Computed values

PET-OMAD-S (machine-learned potential) run on Y3AlN (space group Pm-3m) finished: minimum optical phonon frequency ω_min at the Γ point (imaginary modes negative) = 135.5 cm^-1
r2SCAN+SOC run on LaHf3 (space group P-6m2) finished: formation enthalpy = 0.16 eV per atom